{"compound": "SnCu2Gd2", "space_group": "Cmmm", "method": "Meep, on r2SCAN", "wire-grid extinction ratio at 365 nm [dB]": 25.8, "wire-grid transmittance at 365 nm [%]": 65}
{"compound": "Sn8Ni7", "space_group": "P2/m", "method": "r2SCAN", "volume [Å³/atom]": 17}
{"compound": "SnFeAg2Se4", "space_group": "I-42m", "method": "Boltzmann equation in r2SCAN", "share of the lattice thermal conductivity that is tunnelling between modes in r2SCAN at 300 K [%]": 11.09, "mean width of the phonons, as a share of their frequency, in r2SCAN at 300 K [%]": 6.1}
{"compound": "Cu5SnO10B2", "space_group": "P21/c", "method": "r2SCAN+U", "volume [Å³/atom]": 10}
{"compound": "Hg2P3Cl", "space_group": "C2/c", "method": "HSE06", "calculated least direct gap [eV]": 2.31, "calculated band gap with spin-orbit coupling [eV]": 1.72}
{"compound": "InCdSbTe", "space_group": "Cc", "method": "r2SCAN+rVV10", "density [g/cm³]": 5.68, "cohesive energy [eV/atom]": 2.63}
{"compound": "orthorhombic lithium gallium selenide", "method": "TASK", "calculated excess of the least direct gap over the band gap in TASK [eV]": 0.00}
{"compound": "V2Si2O7", "space_group": "Fd-3m", "method": "r2SCAN+rVV10", "remark": "the magnetic order is undecided", "magnetic moment [μB/atom]": 0.4}